{"compound": "AuAg3Ru2O10", "space_group": "Pmm2", "method": "r2SCAN+D3(BJ)", "volume per atom [A^3/atom]": 15}
{"compound": "Lu8O8H7F", "space_group": "R3m", "method": "PBEsol", "volume per atom [A^3/atom]": 12}